## GeSi4C5 [P3m1], -0.5% biaxial strain in the (0001) plane
PET-MAD-S 1.6+D3(BJ) (machine-learned potential) results
average volume per atom: 10.5 Å^3/atom